Simulation summary

r2SCAN+SOC gives Mo3PdSe8 (space group R-3, no. 148) a N(E) within ~0.4 eV of E_F of 0.304 states/eV per atom, a largest local magnetic moment (spin contribution) of 1.744 μB and a maximum absolute local orbital moment of 0.062 μB.

r2SCAN+D3(BJ)-ATM predicts that the neutral H interstitial in Mg3Zn8Sn (space group P3m1, no. 156) (supercell of 36 atoms) has a N(E) within ~0.4 eV of E_F of 0.259 states/eV per atom.

DFT-LDA predicts that a Ta substitutional on Fe in tetragonal FeSi2 (site fraction 1/8) has a N(E) within ~0.4 eV of E_F of 0.503 states/eV per atom.

WC predicts that an Al substitutional on Ga (12-fold site) in UPtGa5 (space group P4/mmm, no. 123) (x_Al = 20%) (remark: not the ground state) has a N(E) within ~0.4 eV of E_F of 0.956 states/eV per atom, a spin polarization ratio near the Fermi energy of 34.63 %, a total magnetic moment per cell of 0.741 μB and a largest local magnetic moment (spin contribution) of 0.721 μB.